Calculated properties

At the r2SCAN+rVV10 level, the reaction BH3(g) → BH2* + H* (dissociative adsorption; BH2 goes to the B atom and H to the Ge atom) at the two atoms of one dimer (bare Ge and bare B) on clean Ge(001)-2x1 (2.56 nm² cell) (remark: this method missed its lab check on barriers; a higher saddle may lie on the way; a lower path may exist; the saddle covers only a later part of the step; the saddle covers only part of the step) shows a reverse barrier of 0.13 eV.
At the G0W0@ωB97X-D3(BJ)//ωB97X-D3(BJ) level, gaseous Sc(SH)2 (name: bis(sulfanyl)scandium) (remark: not checked against measurements) shows a binding energy of occupied level 7 (counted from the highest, with levels of like energy grouped) of 21.5 eV, a binding energy of occupied level 8 (counted from the highest, with levels of like energy grouped) of 38.6 eV and a binding energy of occupied level 9 (counted from the highest, with levels of like energy grouped) of 39.5 eV.
According to r2SCAN-D4//ωB97X-D3(BJ), the gas-phase reaction MoCp2 + SiH(OSiH3)3 → MoH(Si(OSiH3)3)Cp2 (second reactant: a molecular model of a hydride; surface modeled: silica) (remark: not checked against measurements) has a reaction enthalpy at 298 K of -161.8 kJ/mol.
According to RPBE//r2SCAN+rVV10, the reaction O-Ti(NMe2)3* + H2O → O-Ti(NMe2)2(OH)* + HNMe2 (co-reactant's ligand exchange; following O-H* + Ti(NMe2)4 → O-Ti(NMe2)3* + HNMe2; the grafted Ti is bonded to two O and one OH of the surface) on amorphous Ta2O5 with 4.7 OH/nm² (1.27 nm² cell) (remark: not checked against measurements; one patch of a glass that a learned potential made) has an adsorption energy before reaction (negative if bound) of -0.43 eV and a reaction energy (from the separated reactants to the separated products, at the best site found) of -1.23 eV.
According to r2SCAN, oxygen vacancy (V_O) close to the interface between amorphous Hf0.5Zr0.5O2 and amorphous SiO2 (0.8 Å into the amorphous SiO2 from interface 1, total charge +1, reaction: H in the O vacancy → the vacancy + H on a nearby anion) (remark: one path at one site in one model; not checked against measurements) has a forward barrier of 1.13 eV, a reverse barrier of 1.73 eV and a reaction energy (final less initial state) of -0.60 eV.
At the DD-PBE0 on HSE06 geometries level, the Si(Y)-V(O) associate in bixbyite Y2O3 (charge +2, spin 1/2, on the Y site with 6 O at a mean 2.28 Å, about C1 symmetry, nucleus: O with 1 Si at 1.68 Å and 3 Y at 2.46 to 2.76 Å, 2.46 Å from the atom with the most spin) shows an isotropic ¹⁷O hyperfine coupling a of -13.6 MHz, an axial ¹⁷O hyperfine coupling b (A∥ = a + 2b) of -2.37 MHz, a quadrupole coupling eQVzz/h of ¹⁷O of -3.99 MHz and a net spin on the atom (in its Voronoi cell) of 0.045 electrons.
At the r2SCAN level, an O atom (of a hydroxyl; neighbours Zn at 2.02 Å (which has 4 O), In at 2.22 Å (6 O), In at 2.28 Å (6 O); H at 0.989 Å; 0.99 Å from the defect) at interstitial H (charge -1; as a hydroxyl; nearest metals Zn at 2.3 Å, Ga at 2.6 Å, In at 2.7 Å, In at 2.7 Å and In at 2.8 Å) in amorphous mixed oxide of indium, gallium and zinc in the atomic proportions 1:2:1 (remark: not checked against measurements; a learned potential made the glass; metals trap two of the electrons, and in HSE06 such forms are almost never as stable as charge +1; includes a lasting rearrangement of the glass; without the cell's charged background, about 0.2 eV higher per unit of positive charge; with the core hole its sign may differ) shows an initial-state O 1s binding-energy shift (relative to its element's mean in the defect-free film) of 0.79 eV and an initial-state O 1s binding-energy shift (relative to the same atom without the defect) of 1.17 eV.
At the PBEsol level, cubic Fe (space group Im-3m, No. 229) (in tension along [110], other stresses relaxed) (remark: past the first instability in PBEsol) shows a strain energy (at 15% tensile strain) of 170.4 meV/atom, a strain energy (at 17.5% tensile strain) of 220.6 meV/atom, a strain energy (at 20% tensile strain) of 273.2 meV/atom, a strain energy (at 22.5% tensile strain) of 327.6 meV/atom, a strain energy (at 25% tensile strain) of 384.0 meV/atom and a strain energy (at 27.5% tensile strain) of 442.3 meV/atom.
According to r2SCAN+rVV10, the band of the antisymmetric deformation of CH3 bonded to Si (mixed with the antisymmetric deformation of CH3 bonded to Ru and Si; 2 modes per cell) at the reacting site after the step SiHMe3 → SiMe3* + H* on clean Ru(0001) surface (1.0 nm² cell) (remark: such values missed their lab check in r2SCAN+rVV10; the product may have lower forms) has a harmonic wavenumber of the band's lowest mode of 1435 cm-1 and a harmonic wavenumber of the band's highest mode of 1442 cm-1.
According to r2SCAN ΔSCF on r2SCAN+rVV10 geometries, a C atom (in a molecule with no bond to the surface; bonded to 3 H and C; one of 6 alike) of intact adsorbed W(NtBu)2(NMe2)2 on hydroxylated α-Al2O3(0001), with 15.3 bridging OH per nm² (coverage 0.73 per nm²) (remark: its lab check passed, but had no case like this) has a core-level C 1s binding energy (from the vacuum level of the adsorbate-free surface, calibrated to one measured line) of 289.09 eV.
According to r2SCAN, the Ca(Ga)-F(i) associate in wurtzite GaN (charge -1, C1 symmetry, local vibrational mode: the 9th highest of 9, in a phonon gap) (remark: its lab check passed, but had no case like this) has a harmonic wavenumber of 351 cm-1.
At the r2SCAN level, Rh interstitial in a-La2Si2O7 (charge 0, mean over cells' lowest sites) (remark: not checked against measurements; a learned potential made the glass) shows a solution energy (against bulk Rh) of 2.34 eV and a solution energy (against a free Rh atom) of -3.07 eV.